First-principles data

[r2SCAN] As3YZr2 in Immm: real part of the dielectric function at 633 nm = 5.2, imaginary part of the dielectric function at 633 nm = 7.9
[r2SCAN] Si3SrZn4 in P4/mmm: unscreened intraband plasma energy = 3.71 eV, lowest principal unscreened plasma frequency = 3.40 eV, lowest plasmon frequency = 14.19 eV, total solar absorptance of an opaque surface = 46 %, VLT (10 nm film) = 17 %, hyperbolic bandwidth = 0.00 eV
[r2SCAN] Fe4PdTi in F-43m (remark: metallic, and in good metals electrons carry most of the heat): bulk modulus divided by modulus of rigidity = 2.03, speed of longitudinal sound waves = 5.75 km s⁻¹, transverse wave speed c_T = 3.14 km s⁻¹, Debye velocity = 3.50 km s⁻¹, Θ_D = 442 K, theoretical minimum κ_L = 1.2 W/(m·K)
[HSE06] Ag2F7Sr2 in C2/m: calculated band gap = 1.36 eV